Crystal; System; Functional; Remark; ¹⁷⁷Hf Fermi contact hyperfine interaction [MHz]; ¹⁷⁷Hf dipolar HFC A_dip (A∥ = A_iso + 2A_dip) [MHz]
monoclinic HfO2; vacancy on the O sublattice (V_{O}), charge +1, spin 1/2, on the O site with 3 Hf at a mean 2.08 Å, about C1 symmetry, nucleus: Hf with 6 O at 2.03 to 2.17 Å, 4.1 Å from the atom with the most spin; PBEsol on HSE06 geometries; "hardly checked against measurements for such a metal; the orbital term is left out, and may be large; the isotropic part lacks core polarization"; 114; 9.09